orthorhombic ordered AlP0.25As0.75 in Amm2, no. 38 by DFT (r2SCAN) → computed direct band gap 1.762 eV
monoclinic ordered In0.5Ga0.5As in Cm, no. 8 by rev-vdW-DF2 (remark: doubtful: it includes the strain energy of another functional's geometry) → ΔH_f -0.2 eV per atom
orthorhombic Cd3BaTe4 in Cmmm, no. 65 by PET-MAD-S 1.6 (machine-learned potential) → average volume per atom 32 Å3/atom
tetragonal Zn2WTi5 in I4/mmm, no. 139 by DFT (r2SCAN) → mean density of states in a window of roughly ±0.2 eV centred on E_F 1.275 states/eV per atom